Computed values

We ran HSE06 on trigonal Ba$_{3}$MgTa$_{2}$O$_{9}$ (P-3m1) and found that its calculated least direct gap is 5.11 eV. When ilmenite (FeTiO$_{3}$) (r2SCAN+U relaxed structure) is calculated with PBE0, the calculated least direct gap is 3.35 eV.